DFT results

We ran DFT-PBEsol on Be1 Mn4 Sn7 in Imm2 (long dopant–dopant distance) (remark: doubtful) and found that its total magnetic moment per cell is 16.75 Bohr magnetons.

We ran GAM on a neutral Rb vacancy defect (v(Rb)) (site 3 of 3) in Bi1 F6 Rb3 in R3 (simulation box of 30 atoms) and found that its total magnetic moment per cell is 1 Bohr magnetons and its max. atomic spin moment ms is 0.253 Bohr magnetons.

We ran r²SCAN+rVV10 on Ti replacing Fe (Ti(Fe)) in Ac2 Fe1 N3 in Immm (substitution level 1/6) (remark: doubtful: the moment doesn't fit the electron count, so bands are partly filled on this k-mesh) and found that its total magnetic moment per cell is 2.444 Bohr magnetons and its max. atomic spin moment ms is 2.591 Bohr magnetons.

When Cu replacing Mg (Cu(Mg)) in magnesium metavanadate (MgV2O6) in C2/c (substitution level 1/4) is calculated with r²SCAN+D3(BJ), the total magnetic moment per cell is 1 Bohr magnetons and the max. atomic spin moment ms is 0.696 Bohr magnetons.

We ran AM05 on neutral interstitial Sc (Sc(i)) in Ga2 Ge1 O8 Sc2 in C2/m (simulation box of 26 atoms) and found that its total magnetic moment per cell is 0.978 Bohr magnetons and its max. atomic spin moment ms is 0.252 Bohr magnetons.

When Br substituting for Se (site 3 of 7) in Ga5Al3TeSe7 in P3m1 (1 in 21) is calculated with DFT (LDA) (remark: doubtful), the total magnetic moment per cell is 0.238 Bohr magnetons and the max. atomic spin moment ms is 0.049 Bohr magnetons.

We ran DFT-PBEsol on Bi replacing Te (Bi(Te)) in Mo1 S3 Te1 W1 in R3m (substitution level 1/4) (remark: doubtful: the moment doesn't fit the electron count, so bands are partly filled on this k-mesh) and found that its total magnetic moment per cell is 0.601 Bohr magnetons and its max. atomic spin moment ms is 0.109 Bohr magnetons.

We ran DFT (LDA) on Sb replacing Pb (Sb(Pb)) (site 1 of 2) in Br6 K1 Na1 Pb2 in R3 (substitution level 1/6) and found that its total magnetic moment per cell is 1 Bohr magnetons and its max. atomic spin moment ms is 0.660 Bohr magnetons.

When Mn replacing Ru (Mn(Ru)) in B20 RuGe (substitution level 1/16) is calculated with DFT-PBEsol (remark: doubtful: the moment doesn't fit the electron count, so bands are partly filled on this k-mesh), the total magnetic moment per cell is 2.868 Bohr magnetons and the max. atomic spin moment ms is 2.679 Bohr magnetons.

When Au replacing In (Au(In)) (site 1 of 2) in cubic indium oxide (substitution level 1/16) is calculated with r²SCAN+D3(BJ)-ATM, the total magnetic moment per cell is 2 Bohr magnetons and the max. atomic spin moment ms is 0.904 Bohr magnetons.

When Ga replacing Se (Ga(Se)) in F1 O3 Se1 Y1 in P21/c (substitution level 1/4) is calculated with DFT-PBEsol, the total magnetic moment per cell is 1 Bohr magnetons and the max. atomic spin moment ms is 0.168 Bohr magnetons.

We ran DFT (r2SCAN) on a neutral Mg vacancy defect (v(Mg)) (site 1 of 3) in In2 Mg3 O8 Sn1 in Cm (simulation box of 28 atoms) and found that its total magnetic moment per cell is 2 Bohr magnetons and its max. atomic spin moment ms is 0.787 Bohr magnetons.

When Ti replacing Cr (Ti(Cr)) (8-fold site) in B1 Cr5 Si3 in P63/mcm (substitution level 1/20) is calculated with DFT-PBEsol (remark: doubtful), the total magnetic moment per cell is 6.264 Bohr magnetons.

We ran WC on Li replacing In (Li(In)) in cadmium indate (CdIn2O4) in I41/amd (substitution level 1/8) and found that its total magnetic moment per cell is 2 Bohr magnetons and its max. atomic spin moment ms is 0.231 Bohr magnetons.

When neutral interstitial Os (Os(i)) in H6 Os1 Sr2 in Fm-3m (simulation box of 72 atoms) is calculated with BLYP (remark: doubtful: the moment doesn't fit the electron count, so bands are partly filled on this k-mesh), the total magnetic moment per cell is 1.893 Bohr magnetons and the max. atomic spin moment ms is 0.855 Bohr magnetons.

When Hf replacing Nb (Hf(Nb)) in Al1 Cu3 Nb2 in P63/mmc (substitution level 1/12) is calculated with DFT (r2SCAN) (remark: doubtful: two programs disagree under PBEsol), the total magnetic moment per cell is 11.05 Bohr magnetons.

We ran DFT-PBEsol on Pb replacing Ta (Pb(Ta)) in monoclinic lanthanum tantalate (dopant: Pb, 12.5%) (remark: doubtful: the moment doesn't fit the electron count, so bands are partly filled on this k-mesh) and found that its total magnetic moment per cell is 0.857 Bohr magnetons and its max. atomic spin moment ms is 0.120 Bohr magnetons.

When a neutral Cd vacancy defect (v(Cd)) (site 4 of 6) in Cd6 S1 Se7 Zn2 in P3m1 (simulation box of 48 atoms) is calculated with hybrid DFT (HSE06) (remark: doubtful), the total magnetic moment per cell is 0.077 Bohr magnetons.

When Y replacing Hf (Y(Hf)) in monoclinic hafnium oxide (dopant: Y, 25%) is calculated with DFT (r2SCAN), the total magnetic moment per cell is 1 Bohr magnetons and the max. atomic spin moment ms is 0.247 Bohr magnetons.

When Se replacing Br (Se(Br)) in Br1 Cl2 Cs3 in P-3m1 (substitution level 1/4) is calculated with EV93, the total magnetic moment per cell is 1.009 Bohr magnetons and the max. atomic spin moment ms is 0.520 Bohr magnetons.

We ran EV93 on a neutral As vacancy defect (v(As)) in ordered GaP0.75As0.25 in Cmc21 (simulation box of 32 atoms) and found that its total magnetic moment per cell is 0.918 Bohr magnetons and its max. atomic spin moment ms is 0.131 Bohr magnetons.

When a neutral W vacancy defect (Va(W)) (site 2 of 3) in S5 Se3 V1 W3 in P3m1 (simulation box of 36 atoms) is calculated with HSE06+D3(BJ), the total magnetic moment per cell is 3.001 Bohr magnetons and the max. atomic spin moment ms is 1.115 Bohr magnetons.

We ran DFT-PBEsol on Sb replacing Si (Sb(Si)) in tristrontium silicate (Sr3SiO5) in P4/ncc (substitution level 1/4) and found that its total magnetic moment per cell is 1 Bohr magnetons and its max. atomic spin moment ms is 0.230 Bohr magnetons.

When a neutral S vacancy defect (v(S)) in tavorite-type LiFeSO4F (simulation box of 32 atoms) is calculated with DFT-PBEsol (remark: doubtful: a reported test of magnetic order or of stability may not show what is said of it), the total magnetic moment per cell is 0.000 Bohr magnetons and the max. atomic spin moment ms is 3.685 Bohr magnetons.

When Pd replacing Mo (Pd(Mo)) in molybdite (molybdenum trioxide) (dopant: Pd, 12.5%) is calculated with rVV10 (remark: doubtful: the cell isn't fully relaxed), the total magnetic moment per cell is 2 Bohr magnetons and the max. atomic spin moment ms is 0.839 Bohr magnetons.

When Fe replacing Ni (Fe(Ni)) (site 1 of 2) in Cd1 Cs4 F12 Ni3 in R-3m (substitution level 1/6) is calculated with DFT-PBEsol, the total magnetic moment per cell is 14 Bohr magnetons and the max. atomic spin moment ms is 3.694 Bohr magnetons.

When Ru substituting for Ga in rock-salt GaN in Fm-3m (1 in 16) is calculated with DFT-PBEsol, the total magnetic moment per cell is 1.062 Bohr magnetons and the max. atomic spin moment ms is 0.755 Bohr magnetons.

When N substituting for O (site 1 of 3) in SiO2 in I41/amd (6.25% N) is calculated with DFT (r2SCAN), the total magnetic moment per cell is 1 Bohr magnetons and the max. atomic spin moment ms is 0.607 Bohr magnetons.

We ran optPBE-vdW on Cr substituting for Cu (site 2 of 2) in Cu2ZnGeTe4 in I-4 (1 in 8) (remark: doubtful: the moment doesn't fit the electron count, so bands are partly filled on this k-mesh) and found that its total magnetic moment per cell is 4.629 Bohr magnetons and its max. atomic spin moment ms is 3.739 Bohr magnetons.

We ran r²SCANh on Tl replacing Si (Tl(Si)) in In1 Si1 Te3 in P-31m (dopant: Tl, 25%) (remark: doubtful: a missing or small moment may come from starting with too little spin, or none) and found that its total magnetic moment per cell is 0.000 Bohr magnetons and its max. atomic spin moment ms is 0.000 Bohr magnetons.

We ran mTASK on Ir substituting for Ge in HfGeO4 in I41/a (12.5% Ir) and found that its total magnetic moment per cell is 1 Bohr magnetons and its max. atomic spin moment ms is 0.715 Bohr magnetons.

We ran DD-RSH-CAM on Hf replacing Ta (Hf(Ta)) in K2 Nb1 O6 Ta1 in Cm (substitution level 1/4) (remark: doubtful) and found that its total magnetic moment per cell is 1 Bohr magnetons.